1. near-interface V_O at Si(001)/SiO₂, interface model 3, 5.7 Å into the amorphous SiO2 from interface 1, total charge 0, reaction: Si-Si + NH3 → Si-NH2 + H-Si: DFT-r2SCAN (remark: one path at one site in one model; an end point may not be fully relaxed; may include a change elsewhere in the stack; not checked against measurements) final-state energy relative to the isolated neutral site and gas-phase NH₃ -1.52 eV